Calculated properties

| crystal | case | method | mean Al-Br bond length [Å] | min. intermol. Br-Br dist. [Å] | shortest Br···Al contact between neighbouring molecules [Å] |
|---|---|---|---|---|---|
| Al₂Br₆(s) | crystalline molecular solid, P21/c symmetry, primitive-cell Z = 2 | rev-vdW-DF2 | 2.352 | 3.89 | 3.84 |